Compound & Space group & Method & Calculated smallest direct gap [eV] \\
\hline
Ca2SCl2 & P-3m1 & PBE0 & 6.157 \\
YIn2Sc3N6 & P2/m & HSE06 & 1.889 \\